Compound  System  Method  Remark  Nuclear quadrupole coupling constant C_Q of ⁷¹Ga [MHz]  EFG asymmetry parameter η
amorphous InGaZnO4 of low density (5.53 g/cm³)  Ga atom (bonded to 4 O; 3.51 Å from the defect) at an O vacancy (charge +2; the missing O was bonded to 1 In and 2 Ga; nearest metals In at 2.3 Å, Ga at 2.5 Å, Zn at 2.9 Å, Ga at 3.1 Å and Ga at 3.5 Å)  r2SCAN  such values missed their lab check; a learned potential made the glass  12.3  0.34